Simulation summary

When a sheet of TaSe$_2$ (#166) (2L) is calculated with HSEsol, the calculated bandgap energy is 0.00 eV. Measurements on bulk TaSe2 (phase not stated) find a band gap of 0 eV (a metal, no gap).
We ran HSE06 hybrid DFT on Li$_4$Hf$_3$TiRh$_4$Pb$_4$ (#215) and found that its onset of the high-absorption region (α ≥ 10/μm) is 2.042 eV, its reflectivity at 589 nm is 49.84 %, its refractive index at 589 nm is 5.692, its extinction coefficient k at 589 nm is 0.779, its refractive index at 193 nm is 1.794 and its extinction coefficient k at 193 nm is 2.559.